Relaxed structures from a DFT study of Au at the Σ13 (320)[001] symmetric tilt grain boundary in fcc Cu

They can include metastable forms and reference structures, such as a clean host or a free molecule. Learned potentials proposed many of the starting structures, and made any amorphous part.

A periodic cell (AuCu149), relaxed in r2SCAN with the first 24 atoms held:
150
Lattice="5.3635 6.4461 0 -5.3635 6.4461 0 0 0 25.2424" pbc="T T T"
Cu -1.787 2.502 0
Cu 1.788 2.502 0
Cu -3.575 6.273 0
Cu 0 6.273 0
Cu 3.576 6.273 0
Cu 0 8.948 0
Cu -1.787 4.928 1.133
Cu 1.788 4.928 1.133
Cu 0 11.374 1.133
Cu 0 1.008 1.271
Cu -1.787 7.453 1.271
Cu 1.788 7.454 1.271
Cu 0 3.432 1.736
Cu -1.787 9.878 1.736
Cu 1.788 9.878 1.736
Cu 0 3.432 23.506
Cu -1.787 9.878 23.506
Cu 1.788 9.878 23.506
Cu 0 1.008 23.971
Cu -1.787 7.453 23.971
Cu 1.788 7.454 23.971
Cu -1.787 4.928 24.109
Cu 1.788 4.928 24.109
Cu 0 11.374 24.109
Cu -3.576 5.951 2.447
Cu 0 5.951 2.447
Cu 3.575 5.952 2.447
Cu -3.576 8.449 2.711
Cu 0 8.45 2.712
Cu 3.575 8.45 2.712
Cu -1.787 4.425 3.434
Cu 1.788 4.425 3.435
Cu -0.001 10.872 3.434
Cu -0.001 0.507 3.809
Cu -1.787 6.953 3.809
Cu 1.788 6.954 3.81
Cu 0 2.955 4.277
Cu -1.789 9.402 4.276
Cu 1.787 9.403 4.276
Cu -3.575 5.438 4.875
Cu 0.002 5.438 4.876
Cu 3.575 5.438 4.876
Cu -3.576 7.932 5.251
Cu -0.001 7.933 5.252
Cu 3.575 7.933 5.252
Cu -1.785 3.944 5.846
Cu -0.003 10.39 5.846
Cu 1.788 3.943 5.85
Cu -1.787 6.431 6.299
Cu 1.788 6.432 6.302
Cu -0.001 12.877 6.298
Cu 1.787 8.918 6.748
Cu 0.002 2.47 6.751
Cu -1.791 8.916 6.751
Cu -3.576 4.93 7.338
Cu 0.004 4.93 7.347
Cu 3.572 4.93 7.347
Cu -3.577 7.423 7.726
Cu -0.002 7.423 7.726
Cu 3.575 7.423 7.726
Cu -1.784 3.458 8.31
Cu 1.788 3.456 8.326
Cu -0.003 9.905 8.31
Cu -1.787 5.91 8.786
Cu 1.788 5.909 8.795
Cu -0.001 12.356 8.786
Cu 0 1.987 9.172
Cu -1.789 8.433 9.172
Cu 1.787 8.433 9.167
Cu -3.576 4.43 9.848
Cu 0.008 4.411 9.886
Cu 3.567 4.411 9.886
Cu -3.576 6.92 10.162
Cu -0.003 6.902 10.16
Cu 3.578 6.902 10.16
Cu -1.779 2.976 10.813
Cu -0.01 9.422 10.814
Cu 1.787 2.978 10.879
Cu -1.771 5.428 11.322
Cu 1.788 5.394 11.348
Cu -0.017 11.874 11.322
Cu -0.011 1.495 11.487
Cu -1.778 7.941 11.487
Cu 1.787 7.892 11.475
Cu 0.002 3.903 12.622
Cu -3.575 6.639 12.623
Cu -0.001 6.573 12.623
Cu 3.577 6.573 12.623
Cu -1.791 10.349 12.622
Au 1.787 10.323 12.622
Cu -0.01 1.495 13.758
Cu -1.777 7.941 13.758
Cu 1.788 7.891 13.771
Cu -1.771 5.427 13.923
Cu 1.788 5.394 13.897
Cu -0.017 11.873 13.923
Cu -1.778 2.975 14.43
Cu 1.789 2.977 14.365
Cu -0.008 9.421 14.431
Cu -3.575 6.919 15.083
Cu -0.003 6.901 15.085
Cu 3.579 6.901 15.085
Cu -3.576 4.429 15.396
Cu 0.009 4.41 15.357
Cu 3.567 4.41 15.357
Cu 0.001 1.986 16.073
Cu -1.788 8.432 16.073
Cu 1.788 8.431 16.078
Cu 1.788 5.908 16.449
Cu -1.787 5.909 16.458
Cu -0.001 12.355 16.458
Cu -1.784 3.458 16.933
Cu 1.788 3.456 16.918
Cu -0.004 9.904 16.933
Cu -3.575 7.422 17.519
Cu 0 7.423 17.519
Cu 3.576 7.423 17.519
Cu -3.576 4.929 17.905
Cu 0.003 4.929 17.896
Cu 3.572 4.929 17.895
Cu 0.003 2.47 18.492
Cu -1.79 8.916 18.493
Cu 1.788 8.918 18.495
Cu -1.787 6.431 18.945
Cu 1.788 6.432 18.942
Cu -0.001 12.877 18.945
Cu -1.785 3.943 19.397
Cu 1.788 3.942 19.393
Cu -0.003 10.389 19.397
Cu -3.575 7.932 19.993
Cu 0.001 7.933 19.992
Cu 3.576 7.933 19.992
Cu -3.576 5.437 20.368
Cu 0.002 5.438 20.366
Cu 3.574 5.438 20.366
Cu 0.001 2.955 20.967
Cu -1.788 9.402 20.967
Cu 1.788 9.403 20.968
Cu -0.001 0.507 21.434
Cu -1.787 6.953 21.434
Cu 1.788 6.954 21.433
Cu -1.787 4.426 21.808
Cu 1.788 4.426 21.807
Cu -0.001 10.872 21.808
Cu -3.575 8.449 22.532
Cu 0.001 8.449 22.531
Cu 3.576 8.449 22.531
Cu -3.576 5.951 22.795
Cu 0.001 5.952 22.795
Cu 3.575 5.952 22.795

A periodic cell (AuCu149), relaxed in r2SCAN with the first 24 atoms held:
150
Lattice="5.3635 6.4461 0 -5.3635 6.4461 0 0 0 25.2424" pbc="T T T"
Cu -1.787 2.502 0
Cu 1.788 2.502 0
Cu -3.575 6.273 0
Cu 0 6.273 0
Cu 3.576 6.273 0
Cu 0 8.948 0
Cu -1.787 4.928 1.133
Cu 1.788 4.928 1.133
Cu 0 11.374 1.133
Cu 0 1.008 1.271
Cu -1.787 7.453 1.271
Cu 1.788 7.454 1.271
Cu 0 3.432 1.736
Cu -1.787 9.878 1.736
Cu 1.788 9.878 1.736
Cu 0 3.432 23.506
Cu -1.787 9.878 23.506
Cu 1.788 9.878 23.506
Cu 0 1.008 23.971
Cu -1.787 7.453 23.971
Cu 1.788 7.454 23.971
Cu -1.787 4.928 24.109
Cu 1.788 4.928 24.109
Cu 0 11.374 24.109
Cu -3.575 5.951 2.447
Cu 0 5.95 2.448
Cu 3.575 5.951 2.447
Cu -3.575 8.449 2.712
Cu 0 8.449 2.714
Cu 3.575 8.449 2.712
Cu -1.787 4.424 3.435
Cu 1.788 4.424 3.435
Cu 0 10.871 3.436
Cu 0 0.507 3.807
Cu -1.786 6.953 3.811
Cu 1.786 6.953 3.811
Cu 0 2.954 4.276
Cu -1.788 9.402 4.28
Cu 1.787 9.402 4.28
Cu -3.573 5.438 4.875
Cu 0.001 5.436 4.879
Cu 3.574 5.438 4.875
Cu -3.575 7.932 5.251
Cu 0 7.932 5.257
Cu 3.574 7.932 5.251
Cu -1.786 3.941 5.85
Cu 1.786 3.941 5.85
Cu 0 10.389 5.851
Cu -1.785 6.43 6.303
Cu 1.785 6.43 6.303
Cu 0 12.879 6.292
Cu 0 2.47 6.752
Cu -1.787 8.914 6.757
Cu 1.787 8.914 6.758
Cu -3.571 4.928 7.34
Cu 3.571 4.928 7.34
Cu 0 4.929 7.354
Cu -3.577 7.423 7.723
Cu -0.001 7.42 7.738
Cu 3.575 7.423 7.723
Cu -1.784 3.458 8.322
Cu 1.785 3.458 8.322
Cu 0 9.899 8.316
Cu -1.789 5.911 8.801
Cu 1.789 5.911 8.801
Cu 0 12.353 8.764
Cu 0 1.991 9.173
Cu -1.803 8.427 9.18
Cu 1.802 8.427 9.18
Cu -3.553 4.443 9.858
Cu 0 4.402 9.899
Cu 3.553 4.444 9.858
Cu -3.611 6.908 10.153
Cu 0 6.872 10.173
Cu 3.611 6.908 10.153
Cu -1.798 2.983 10.863
Cu 1.798 2.983 10.863
Au 0 9.433 11.047
Cu 0 11.942 11.341
Cu -1.788 5.379 11.362
Cu 1.789 5.379 11.362
Cu 0 1.529 11.502
Cu -1.867 7.834 11.492
Cu 1.867 7.835 11.492
Cu 0.001 3.912 12.631
Cu -3.589 6.574 12.643
Cu 0.001 6.596 12.629
Cu 3.589 6.575 12.643
Cu -1.869 10.382 12.705
Cu 1.869 10.382 12.704
Cu 0.001 1.483 13.769
Cu -1.794 7.958 13.761
Cu 1.795 7.958 13.761
Cu -1.772 5.43 13.912
Cu 1.772 5.43 13.913
Cu 0 11.855 13.915
Cu -1.766 2.996 14.39
Cu 1.768 2.996 14.391
Cu 0.001 9.443 14.379
Cu -3.571 6.921 15.087
Cu 0.001 6.932 15.08
Cu 3.572 6.921 15.088
Cu -3.566 4.424 15.355
Cu 0 4.434 15.369
Cu 3.567 4.425 15.355
Cu 0 1.999 16.075
Cu -1.789 8.447 16.071
Cu 1.79 8.447 16.071
Cu 0 12.364 16.448
Cu -1.784 5.922 16.454
Cu 1.785 5.922 16.454
Cu -1.786 3.469 16.924
Cu 1.786 3.469 16.924
Cu 0 9.916 16.913
Cu -3.575 7.433 17.518
Cu 0.001 7.435 17.517
Cu 3.576 7.433 17.518
Cu -3.576 4.938 17.891
Cu 0 4.939 17.899
Cu 3.575 4.938 17.891
Cu 0.001 2.479 18.493
Cu -1.787 8.926 18.489
Cu 1.788 8.926 18.489
Cu -1.787 6.439 18.943
Cu 1.788 6.439 18.943
Cu 0 12.884 18.94
Cu -1.789 3.951 19.393
Cu 1.789 3.951 19.393
Cu 0 10.396 19.389
Cu -3.575 7.939 19.991
Cu 0.001 7.94 19.991
Cu 3.576 7.939 19.991
Cu -3.576 5.443 20.363
Cu 0 5.444 20.366
Cu 3.576 5.443 20.363
Cu 0.001 2.961 20.966
Cu -1.787 9.407 20.965
Cu 1.788 9.407 20.965
Cu 0 0.511 21.432
Cu -1.788 6.957 21.433
Cu 1.788 6.957 21.433
Cu -1.788 4.429 21.807
Cu 1.789 4.429 21.807
Cu 0 10.875 21.805
Cu -3.575 8.452 22.531
Cu 0 8.452 22.53
Cu 3.576 8.452 22.53
Cu -3.576 5.953 22.794
Cu 0 5.953 22.795
Cu 3.576 5.953 22.794

A periodic cell (AuCu149), relaxed in r2SCAN with the first 24 atoms held:
150
Lattice="5.3635 6.4461 0 -5.3635 6.4461 0 0 0 25.2424" pbc="T T T"
Cu -1.787 2.502 0
Cu 1.788 2.502 0
Cu -3.575 6.273 0
Cu 0 6.273 0
Cu 3.576 6.273 0
Cu 0 8.948 0
Cu -1.787 4.928 1.133
Cu 1.788 4.928 1.133
Cu 0 11.374 1.133
Cu 0 1.008 1.271
Cu -1.787 7.453 1.271
Cu 1.788 7.454 1.271
Cu 0 3.432 1.736
Cu -1.787 9.878 1.736
Cu 1.788 9.878 1.736
Cu 0 3.432 23.506
Cu -1.787 9.878 23.506
Cu 1.788 9.878 23.506
Cu 0 1.008 23.971
Cu -1.787 7.453 23.971
Cu 1.788 7.454 23.971
Cu -1.787 4.928 24.109
Cu 1.788 4.928 24.109
Cu 0 11.374 24.109
Cu -3.575 5.949 2.445
Cu 0 5.949 2.446
Cu 3.574 5.949 2.445
Cu -3.576 8.446 2.709
Cu 0 8.447 2.71
Cu 3.575 8.446 2.71
Cu -1.786 4.419 3.432
Cu 1.786 4.419 3.432
Cu 0 10.867 3.432
Cu 0 0.501 3.805
Cu -1.786 6.948 3.807
Cu 1.786 6.948 3.807
Cu 0 2.946 4.273
Cu -1.789 9.395 4.273
Cu 1.788 9.396 4.274
Cu -3.571 5.429 4.869
Cu 0.001 5.43 4.874
Cu 3.571 5.429 4.869
Cu -3.575 7.922 5.247
Cu 3.575 7.922 5.247
Cu -0.001 7.925 5.251
Cu -1.782 3.931 5.844
Cu 1.782 3.931 5.844
Cu 0 10.38 5.839
Cu -1.785 6.42 6.297
Cu 1.784 6.42 6.297
Cu 0 12.864 6.285
Cu -0.001 2.454 6.749
Cu -1.792 8.904 6.746
Cu 1.791 8.904 6.746
Cu -3.568 4.914 7.328
Cu 0 4.915 7.348
Cu 3.568 4.915 7.328
Cu -3.576 7.406 7.718
Cu -0.001 7.408 7.724
Cu 3.574 7.406 7.718
Cu -1.777 3.437 8.316
Cu 1.777 3.437 8.316
Cu 0 9.888 8.294
Cu 0 12.352 8.75
Cu -1.784 5.892 8.791
Cu 1.783 5.892 8.791
Cu 0 1.975 9.174
Cu -1.791 8.41 9.164
Cu 1.791 8.41 9.164
Cu -3.538 4.389 9.825
Cu 3.537 4.389 9.826
Cu 0 4.396 9.905
Cu -3.565 6.925 10.16
Cu 0 6.881 10.166
Cu 3.565 6.926 10.16
Cu 0 9.349 10.782
Cu -1.804 2.989 10.874
Cu 1.803 2.99 10.874
Cu -1.797 5.408 11.355
Cu 1.797 5.408 11.355
Au 0 11.805 11.394
Cu 0 1.561 11.507
Cu -1.78 7.932 11.491
Cu 1.779 7.932 11.491
Cu -0.001 3.928 12.631
Cu 0 6.591 12.626
Cu -3.539 6.667 12.666
Cu 3.54 6.668 12.667
Cu -1.853 10.33 12.684
Cu 1.853 10.33 12.684
Cu 0.001 1.516 13.781
Cu -1.764 7.965 13.769
Cu 1.765 7.964 13.77
Cu -1.78 5.429 13.912
Cu 1.78 5.429 13.911
Cu 0 11.902 13.991
Cu -1.787 2.998 14.385
Cu 1.789 2.998 14.386
Cu 0.001 9.467 14.407
Cu -3.563 6.939 15.105
Cu 0 6.926 15.089
Cu 3.564 6.939 15.105
Cu -3.562 4.436 15.371
Cu 0 4.426 15.359
Cu 3.562 4.436 15.371
Cu 0 2.005 16.086
Cu -1.783 8.455 16.081
Cu 1.783 8.455 16.081
Cu -1.78 5.925 16.459
Cu 1.781 5.925 16.459
Cu 0 12.378 16.471
Cu -1.786 3.472 16.926
Cu 1.786 3.472 16.926
Cu 0 9.928 16.929
Cu -3.57 7.44 17.53
Cu 0 7.44 17.523
Cu 3.571 7.44 17.53
Cu -3.572 4.945 17.902
Cu 0 4.94 17.9
Cu 3.571 4.945 17.902
Cu 0.001 2.482 18.5
Cu -1.786 8.932 18.497
Cu 1.787 8.932 18.497
Cu -1.784 6.443 18.949
Cu 1.785 6.443 18.949
Cu 0 12.89 18.95
Cu -1.787 3.953 19.397
Cu 1.787 3.953 19.397
Cu 0 10.403 19.396
Cu -3.573 7.943 19.999
Cu 0.001 7.944 19.996
Cu 3.575 7.943 19.998
Cu -3.574 5.447 20.369
Cu 0 5.446 20.369
Cu 3.574 5.447 20.369
Cu 0.001 2.963 20.97
Cu -1.787 9.41 20.969
Cu 1.788 9.41 20.969
Cu 0 0.514 21.436
Cu -1.787 6.96 21.437
Cu 1.787 6.96 21.437
Cu -1.788 4.431 21.808
Cu 1.788 4.431 21.808
Cu 0 10.878 21.808
Cu -3.575 8.453 22.534
Cu 0.001 8.453 22.534
Cu 3.576 8.453 22.533
Cu -3.575 5.955 22.797
Cu 0 5.954 22.797
Cu 3.575 5.954 22.796

A periodic cell (AuCu149), relaxed in r2SCAN with the first 24 atoms held:
150
Lattice="5.3635 6.4461 0 -5.3635 6.4461 0 0 0 25.2424" pbc="T T T"
Cu -1.787 2.502 0
Cu 1.788 2.502 0
Cu -3.575 6.273 0
Cu 0 6.273 0
Cu 3.576 6.273 0
Cu 0 8.948 0
Cu -1.787 4.928 1.133
Cu 1.788 4.928 1.133
Cu 0 11.374 1.133
Cu 0 1.008 1.271
Cu -1.787 7.453 1.271
Cu 1.788 7.454 1.271
Cu 0 3.432 1.736
Cu -1.787 9.878 1.736
Cu 1.788 9.878 1.736
Cu 0 3.432 23.506
Cu -1.787 9.878 23.506
Cu 1.788 9.878 23.506
Cu 0 1.008 23.971
Cu -1.787 7.453 23.971
Cu 1.788 7.454 23.971
Cu -1.787 4.928 24.109
Cu 1.788 4.928 24.109
Cu 0 11.374 24.109
Cu -3.576 5.949 2.447
Cu 0.001 5.95 2.447
Cu 3.575 5.95 2.447
Cu -3.575 8.447 2.71
Cu 0 8.447 2.712
Cu 3.576 8.447 2.712
Cu -1.785 4.421 3.434
Cu 1.788 4.421 3.434
Cu -0.002 10.867 3.434
Cu 0 0.502 3.807
Cu -1.788 6.948 3.807
Cu 1.788 6.95 3.81
Cu 0.001 2.95 4.277
Cu -1.79 9.396 4.277
Cu 1.788 9.397 4.275
Cu -3.575 5.428 4.872
Cu 0.003 5.432 4.875
Cu 3.575 5.432 4.875
Cu -3.576 7.924 5.25
Cu -0.002 7.926 5.251
Cu 3.577 7.926 5.251
Cu -1.784 3.933 5.847
Cu 1.788 3.934 5.848
Cu -0.003 10.379 5.847
Cu -1.789 6.42 6.293
Cu 1.788 6.424 6.302
Cu 0.001 12.866 6.293
Cu 1.788 8.906 6.745
Cu 0.004 2.458 6.756
Cu -1.792 8.904 6.755
Cu -3.575 4.924 7.33
Cu 0.007 4.917 7.344
Cu 3.57 4.917 7.344
Cu -3.576 7.418 7.723
Cu -0.01 7.408 7.724
Cu 3.584 7.408 7.724
Cu -1.76 3.433 8.311
Cu 1.788 3.45 8.325
Cu -0.027 9.879 8.311
Cu -1.762 5.922 8.784
Cu 1.788 5.897 8.8
Cu -0.026 12.368 8.784
Cu 1.788 8.364 9.142
Cu 0.005 1.991 9.191
Cu -1.793 8.437 9.191
Cu 0.016 4.425 9.889
Cu 3.561 4.425 9.889
Au -3.575 4.369 9.985
Cu -3.576 6.944 10.155
Cu 0 6.928 10.181
Cu 3.576 6.927 10.181
Cu 1.788 3.012 10.881
Cu -1.675 2.959 10.993
Cu -0.112 9.404 10.993
Cu -1.692 5.418 11.415
Cu 1.788 5.448 11.359
Cu -0.095 11.864 11.415
Cu 0.057 1.456 11.507
Cu -1.846 7.902 11.507
Cu 1.788 7.996 11.482
Cu -3.575 6.537 12.642
Cu 0.022 6.663 12.642
Cu 3.556 6.662 12.642
Cu 0.065 3.937 12.663
Cu -1.852 10.383 12.663
Cu 1.788 10.371 12.717
Cu 0.018 1.507 13.769
Cu -1.805 7.953 13.769
Cu 1.789 7.988 13.766
Cu -1.755 5.435 13.926
Cu 1.788 5.453 13.919
Cu -0.032 11.881 13.926
Cu -1.762 3.01 14.375
Cu 1.789 3.013 14.403
Cu -0.024 9.456 14.374
Cu -3.575 6.923 15.089
Cu 0.004 6.946 15.091
Cu 3.573 6.946 15.091
Cu -3.575 4.431 15.343
Cu 0.012 4.442 15.371
Cu 3.565 4.442 15.371
Cu 0.004 2.01 16.077
Cu -1.791 8.456 16.076
Cu 1.788 8.461 16.077
Cu -1.784 5.929 16.454
Cu 1.788 5.936 16.46
Cu -0.002 12.375 16.454
Cu -1.785 3.479 16.916
Cu 1.788 3.479 16.932
Cu -0.002 9.925 16.916
Cu -3.575 7.44 17.52
Cu 0 7.444 17.522
Cu 3.577 7.444 17.522
Cu -3.576 4.944 17.889
Cu 0 4.947 17.899
Cu 3.575 4.947 17.899
Cu 0.001 2.487 18.494
Cu -1.787 8.933 18.494
Cu 1.789 8.934 18.492
Cu -5.362 6.445 18.944
Cu -1.788 6.445 18.944
Cu 1.788 6.447 18.947
Cu -1.788 3.956 19.392
Cu 1.788 3.957 19.397
Cu 0.001 10.402 19.391
Cu -3.575 7.944 19.992
Cu 0.001 7.945 19.994
Cu 3.577 7.945 19.994
Cu -3.576 5.447 20.363
Cu -0.001 5.448 20.367
Cu 3.577 5.448 20.367
Cu 0 2.965 20.967
Cu -1.787 9.411 20.967
Cu 1.788 9.411 20.966
Cu 0.001 0.515 21.434
Cu -1.788 6.961 21.434
Cu 1.788 6.961 21.435
Cu -1.788 4.432 21.806
Cu 1.788 4.432 21.808
Cu 0.001 10.878 21.807
Cu -3.575 8.453 22.532
Cu 0 8.453 22.532
Cu 3.576 8.453 22.531
Cu -3.576 5.955 22.794
Cu 0 5.955 22.796
Cu 3.576 5.955 22.795

A periodic cell (AuCu150), relaxed in r2SCAN with the first 24 atoms held:
151
Lattice="5.3635 6.4461 0 -5.3635 6.4461 0 0 0 25.2424" pbc="T T T"
Cu -1.787 2.502 0
Cu 1.788 2.502 0
Cu -3.575 6.273 0
Cu 0 6.273 0
Cu 3.576 6.273 0
Cu 0 8.948 0
Cu -1.787 4.928 1.133
Cu 1.788 4.928 1.133
Cu 0 11.374 1.133
Cu 0 1.008 1.271
Cu -1.787 7.453 1.271
Cu 1.788 7.454 1.271
Cu 0 3.432 1.736
Cu -1.787 9.878 1.736
Cu 1.788 9.878 1.736
Cu 0 3.432 23.506
Cu -1.787 9.878 23.506
Cu 1.788 9.878 23.506
Cu 0 1.008 23.971
Cu -1.787 7.453 23.971
Cu 1.788 7.454 23.971
Cu -1.787 4.928 24.109
Cu 1.788 4.928 24.109
Cu 0 11.374 24.109
Cu -3.577 5.95 2.435
Cu 0.001 5.95 2.436
Cu 3.576 5.953 2.434
Cu -3.574 8.446 2.695
Cu -0.002 8.445 2.695
Cu 3.575 8.447 2.697
Cu -1.788 4.419 3.408
Cu 1.793 4.42 3.418
Cu -0.005 10.867 3.418
Cu 0.001 0.502 3.79
Cu -1.788 6.94 3.791
Cu 1.788 6.948 3.79
Cu 0.007 2.947 4.245
Cu 1.781 9.394 4.246
Cu -1.788 9.391 4.252
Cu -3.582 5.427 4.847
Cu 0.007 5.426 4.847
Cu 3.576 5.436 4.846
Cu -3.568 7.916 5.222
Cu -0.008 7.916 5.221
Cu 3.576 7.926 5.224
Cu -1.787 3.934 5.773
Cu 1.801 3.931 5.812
Cu -0.013 10.377 5.811
Cu -1.788 6.398 6.272
Cu 1.789 6.423 6.267
Cu -0.002 12.87 6.268
Cu 0.021 2.455 6.694
Cu -1.788 8.891 6.717
Cu 1.766 8.901 6.694
Cu -3.597 4.913 7.299
Cu 0.021 4.912 7.3
Cu 3.576 4.927 7.294
Cu -3.558 7.39 7.688
Cu -0.019 7.389 7.688
Cu 3.574 7.422 7.692
Cu -1.788 3.453 8.134
Cu 1.819 3.438 8.264
Cu -0.031 9.883 8.264
Cu 1.8 5.901 8.746
Cu -0.013 12.347 8.746
Cu -1.788 5.856 8.769
Cu 0.048 1.962 9.093
Cu -1.788 8.39 9.146
Cu 1.738 8.407 9.094
Cu -3.651 4.397 9.822
Cu 0.074 4.397 9.823
Cu 3.576 4.42 9.807
Cu -3.59 6.874 10.134
Cu 0.013 6.873 10.134
Cu 3.576 6.91 10.126
Cu -1.789 2.954 10.403
Cu 1.866 2.957 10.798
Cu -0.078 9.403 10.799
Cu -1.788 5.307 11.25
Cu 1.86 5.427 11.298
Cu -0.072 11.873 11.298
Cu 0.008 1.539 11.448
Cu 1.779 7.986 11.449
Cu -1.788 7.838 11.462
Cu 1.464 10.363 12.55
Cu -1.788 2.729 12.643
Cu 0.323 3.918 12.551
Cu -3.634 6.581 12.583
Cu 0.059 6.58 12.583
Cu 3.576 6.612 12.62
Cu -1.788 10.327 12.616
Cu -1.787 7.88 13.737
Cu 0.012 1.503 13.791
Au -1.788 5.2 13.845
Cu 1.778 7.948 13.792
Cu 1.835 5.397 13.92
Cu -0.046 11.842 13.92
Cu 1.842 2.946 14.419
Cu -0.052 9.392 14.419
Cu -1.786 2.832 14.902
Cu 3.577 6.841 15.11
Cu -3.58 6.852 15.088
Cu 0.006 6.852 15.089
Cu 3.576 4.379 15.409
Cu 0.083 4.345 15.466
Cu 1.706 10.791 15.466
Cu -1.787 8.362 16.077
Cu 0.071 1.908 16.156
Cu 1.718 8.353 16.157
Cu -1.787 5.834 16.501
Cu 1.793 5.862 16.488
Cu -0.004 12.308 16.488
Cu 1.828 3.403 16.978
Cu -0.04 9.849 16.977
Cu -1.788 3.421 17.136
Cu 3.576 7.393 17.541
Cu -3.546 7.354 17.554
Cu -0.028 7.354 17.554
Cu 3.576 4.904 17.938
Cu -3.6 4.883 17.957
Cu 0.024 4.883 17.957
Cu -1.787 8.865 18.521
Cu 0.029 2.429 18.551
Cu 1.76 8.875 18.551
Cu -1.788 6.372 18.984
Cu 1.79 6.402 18.97
Cu -0.002 12.849 18.97
Cu 1.807 3.91 19.432
Cu -0.019 10.357 19.432
Cu -1.787 3.914 19.483
Cu -3.566 7.897 20.022
Cu -0.009 7.897 20.022
Cu 3.576 7.91 20.014
Cu -3.588 5.41 20.401
Cu 0.012 5.41 20.401
Cu 3.575 5.421 20.393
Cu 0.009 2.934 20.998
Cu -1.787 9.376 20.991
Cu 1.779 9.381 20.998
Cu -0.001 0.492 21.45
Cu -1.788 6.929 21.454
Cu 1.789 6.938 21.45
Cu -1.788 4.411 21.839
Cu 1.796 4.41 21.825
Cu -0.008 10.857 21.826
Cu -3.574 8.439 22.548
Cu -0.001 8.439 22.547
Cu 3.576 8.44 22.544
Cu -3.578 5.946 22.808
Cu 0.003 5.946 22.807
Cu 3.576 5.949 22.807

A periodic cell (AuCu149), relaxed in r2SCAN with the first 24 atoms held:
150
Lattice="5.3635 6.4461 0 -5.3635 6.4461 0 0 0 25.2424" pbc="T T T"
Cu -1.787 2.502 0
Cu 1.788 2.502 0
Cu -3.575 6.273 0
Cu 0 6.273 0
Cu 3.576 6.273 0
Cu 0 8.948 0
Cu -1.787 4.928 1.133
Cu 1.788 4.928 1.133
Cu 0 11.374 1.133
Cu 0 1.008 1.271
Cu -1.787 7.453 1.271
Cu 1.788 7.454 1.271
Cu 0 3.432 1.736
Cu -1.787 9.878 1.736
Cu 1.788 9.878 1.736
Cu 0 3.432 23.506
Cu -1.787 9.878 23.506
Cu 1.788 9.878 23.506
Cu 0 1.008 23.971
Cu -1.787 7.453 23.971
Cu 1.788 7.454 23.971
Cu -1.787 4.928 24.109
Cu 1.788 4.928 24.109
Cu 0 11.374 24.109
Cu -3.575 5.951 2.446
Cu 0 5.952 2.447
Cu 3.575 5.951 2.446
Cu -3.576 8.449 2.708
Cu 0 8.449 2.709
Cu 3.576 8.449 2.709
Cu -1.787 4.426 3.433
Cu 1.787 4.425 3.433
Cu 0 10.87 3.433
Cu 0 0.506 3.804
Cu -1.789 6.953 3.807
Cu 1.789 6.953 3.807
Cu 0 2.956 4.273
Cu -1.79 9.402 4.273
Cu 1.789 9.402 4.273
Cu -3.576 5.435 4.872
Cu 0.001 5.439 4.876
Cu 3.577 5.435 4.872
Cu -3.579 7.932 5.246
Cu 0 7.933 5.244
Cu 3.578 7.932 5.246
Cu -1.786 3.944 5.846
Cu 1.786 3.944 5.846
Cu 0 10.385 5.845
Cu -1.793 6.43 6.294
Cu 1.793 6.43 6.294
Cu 0 12.875 6.291
Cu 0 2.473 6.747
Cu -1.794 8.916 6.743
Cu 1.793 8.915 6.743
Cu -3.579 4.924 7.34
Cu 0 4.935 7.347
Cu 3.58 4.925 7.339
Cu -3.585 7.423 7.719
Cu -0.001 7.424 7.704
Cu 3.583 7.423 7.718
Cu -1.784 3.464 8.315
Cu 1.784 3.464 8.315
Cu 0 9.89 8.315
Cu -1.801 5.909 8.784
Cu 1.801 5.909 8.784
Cu 0 12.348 8.78
Cu 0 1.996 9.168
Cu -1.802 8.43 9.156
Cu 1.802 8.43 9.157
Cu -3.595 4.396 9.87
Cu 0 4.44 9.886
Cu 3.595 4.396 9.87
Cu 0 6.945 10.1
Cu -3.595 6.904 10.154
Cu 3.595 6.904 10.154
Cu -1.767 2.991 10.84
Cu 1.767 2.991 10.84
Cu 0 9.42 10.865
Cu -1.872 5.385 11.306
Cu 1.872 5.385 11.305
Cu -0.001 11.843 11.342
Cu 0 1.489 11.485
Cu -1.84 7.968 11.473
Cu 1.84 7.969 11.473
Cu 0 3.84 12.622
Cu -3.598 6.591 12.623
Au 0 6.551 12.623
Cu 3.598 6.591 12.623
Cu -1.773 10.346 12.622
Cu 1.772 10.346 12.622
Cu 0.001 1.488 13.761
Cu -1.84 7.967 13.772
Cu 1.841 7.968 13.772
Cu -1.872 5.384 13.939
Cu 1.872 5.384 13.939
Cu 0 11.842 13.903
Cu -1.766 2.99 14.405
Cu 1.767 2.99 14.404
Cu 0.001 9.419 14.379
Cu -3.595 6.903 15.091
Cu 0 6.944 15.145
Cu 3.595 6.903 15.091
Cu -3.595 4.394 15.374
Cu 0 4.439 15.357
Cu 3.595 4.395 15.374
Cu 0 1.994 16.076
Cu -1.802 8.429 16.088
Cu 1.802 8.429 16.088
Cu -1.801 5.908 16.46
Cu 1.801 5.908 16.461
Cu 0 12.347 16.464
Cu -1.784 3.463 16.928
Cu 1.784 3.463 16.929
Cu 0 9.889 16.929
Cu -3.584 7.422 17.526
Cu 0 7.423 17.541
Cu 3.585 7.422 17.526
Cu -3.58 4.924 17.904
Cu 0 4.934 17.896
Cu 3.579 4.924 17.904
Cu 0 2.473 18.496
Cu -1.793 8.915 18.501
Cu 1.794 8.915 18.5
Cu -1.793 6.43 18.949
Cu 1.793 6.43 18.949
Cu 0 12.874 18.953
Cu -1.786 3.944 19.397
Cu 1.786 3.944 19.397
Cu 0 10.384 19.398
Cu -3.578 7.932 19.998
Cu 0.001 7.933 20
Cu 3.579 7.932 19.998
Cu -3.577 5.435 20.37
Cu 0 5.439 20.366
Cu 3.576 5.435 20.37
Cu 0 2.956 20.97
Cu -1.789 9.402 20.97
Cu 1.79 9.401 20.971
Cu 0 0.506 21.438
Cu -1.789 6.953 21.436
Cu 1.789 6.953 21.436
Cu -1.787 4.426 21.809
Cu 1.787 4.426 21.809
Cu 0 10.87 21.809
Cu -3.575 8.449 22.535
Cu 0 8.449 22.534
Cu 3.576 8.449 22.534
Cu -3.575 5.951 22.797
Cu 0 5.952 22.795
Cu 3.575 5.951 22.797
